Simulation summary

HSE06 predicts that Zn on Si's site in diamond cubic Si (Fd-3m) (charge -1, spin 1/2, about Cs symmetry, nucleus: Si with 4 Si at 2.36 to 2.37 Å, 3.81 Å from the atom with the most spin, mean of 2 alike) has a ∫(ρ↑ − ρ↓) dV over the atom's Voronoi cell of 0.033 electrons, a PAW-sphere s spin population of the atom of 0.002 electrons, a l = 1 component of the spin population in the atom's PAW sphere of 0.014 electrons and an integrated d spin density inside the atomic PAW sphere of 0.001 electrons.